DFT results

We ran DFT (PBEsol) on the band of the torsion of OH bonded to Si (the higher in wavenumber of 2 such; one mode per cell) at the reacting site after the step Hf-O-H* + GaMe3 → Hf-O-GaMe2* + CH4 (earlier: HfCl4 binds at O-H and loses Cl as HCl, then H2O replaces the grafted group's Cl with OH, releasing HCl (three times)) on OH-terminated α-cristobalite SiO₂(101) with 4.9 single Si-OH groups per nm² (1.6 nm² cell) (remark: not checked against measurements; the product may have lower forms) and found that its IR band intensity per simulation cell (electric field along the surface normal) is 1.4 km/mol.

When the band of the antisymmetric N-H stretch of weakly hydrogen-bonded NH2 bonded to Si (5 modes per cell) at the reacting site before the step N-MoF5* + NH3 → N-MoF4(NH2)* + HF (earlier: MoF6 binds at N-H and loses F as HF; one surface proton had also moved) on β-Si₃N₄(0001) covered with NH₂ (6.0 nm⁻²) and NH (6.0 nm⁻²) (1.5 nm² cell) is calculated with DFT (PBEsol) (remark: not checked against measurements; rough, from few k-points), the in-plane IR intensity per cell (x + y) is 480 km/mol.